DFT results

According to r2SCAN+rVV10, Cs2SnBr2Cl4 [I4/mmm, no. 139] has a calculated band gap E_g of 2.37 eV.